gaseous LaCl2(OEt), name: dichloro(ethoxo)lanthanum; ωB97M-V//ωB97X-D3(BJ) (remark: not checked against measurements); vertical ionization potential: 10.07 eV; adiabatic ionisation energy: 9.19 eV; electron affinity at the fixed neutral geometry: 0.82 eV; adiabatic electron affinity: 0.92 eV; vertical electron detachment energy of the anion: 1.06 eV
gaseous IrS2, name: iridium disulfide; r²SCAN-D4//ωB97X-D3(BJ) (remark: not checked against measurements; this method's vertical and adiabatic electronic energies are in an impossible order, so at least one is poor); vertical ionization potential: 8.93 eV
gaseous Ni(OH)(hfac), name: (hexafluoroacetylacetonato)(hydroxo)nickel; r²SCAN-D4//ωB97X-D3(BJ) (remark: not checked against measurements; an electronic state is unsure; this method's vertical and adiabatic electronic energies are in an impossible order, so at least one is poor); vertical ionization potential: 9.28 eV
gaseous TiCl3(Me-amd), name: trichloro(N,N'-dimethylacetamidinato)titanium; B2GP-PLYP-D3(BJ)//ωB97X-D3(BJ) (remark: not checked against measurements); vertical ionization potential: 8.77 eV; adiabatic ionisation energy: 8.22 eV; electron affinity at the fixed neutral geometry: 1.37 eV; adiabatic electron affinity: 1.90 eV; vertical electron detachment energy of the anion: 2.34 eV
gaseous PtHMe(cod), name: (1,5-cyclooctadiene)hydrido(methyl)platinum; r²SCAN-D4//ωB97X-D3(BJ) (remark: not checked against measurements); vertical ionization potential: 7.79 eV; adiabatic ionisation energy: 7.63 eV
gaseous PtCl2(tmeda), name: dichloro(tetramethylethylenediamine)platinum; r²SCAN-D4//ωB97X-D3(BJ) (remark: not checked against measurements); vertical ionization potential: 7.31 eV; adiabatic ionisation energy: 7.25 eV; adiabatic electron affinity EA_ad (anion fragments into a weakly bound complex): 0.56 eV; anion vertical detachment energy (anion consists of loosely bound fragments): 3.35 eV
gaseous Se(NHMe)(NEtMe), name: (ethylmethylamido)(methylamido)selenium; ωB97M-V//ωB97X-D3(BJ) (remark: not checked against measurements); vertical ionization potential: 8.22 eV
gaseous ScCl3(thf), name: trichloro(tetrahydrofuran)scandium; ωB97M-V//ωB97X-D3(BJ) (remark: not checked against measurements); vertical ionization potential: 10.77 eV; adiabatic ionisation energy: 9.81 eV; adiabatic electron affinity: 0.59 eV; vertical electron detachment energy of the anion: 1.35 eV